[HSE] Ag2RhSr4, slab model of the (110) surface, around 13 Å in thickness, indices relative to the ordered structure's axes, outermost Sr exchanged for Na: work function φ = 2.71 eV
[r²SCAN] tetragonal La2Mg3Sr (P4/mmm, No. 123), (110) slab, slab thickness = 11.3 Å: work function φ = 2.99 eV
[r²SCAN+SOC] In4GeS3 (Pmmn), (100) surface, 11.1 Å film: work function φ = 3.79 eV
[SOGGA] CuSrBaGe, slab model of the (11-20) surface, approximately 9 Å thick, indexed in the unit cell of the ordered structure: work function φ = 2.62 eV
[GGA-PBEsol] orthorhombic NiZrSi2 (Cmcm, No. 63), (100) slab, slab thickness = 9.2 Å: work function φ = 4.37 eV
[r²SCAN] SnPd2Sc, slab model of the (10-10) surface, around 12 Å in thickness, indices relative to the ordered structure's axes, outermost Pd exchanged for Pt: work function φ = 4.03 eV
[GAM] rhombohedral Mo4W8V (R-3m, No. 166), (10-11) slab, slab thickness = 3.8 Å: work function φ = 4.04 eV
[r²SCAN] Hf2TiGa2 (P4/mbm), (100) surface, 3.5 Å film: work function φ = 4.11 eV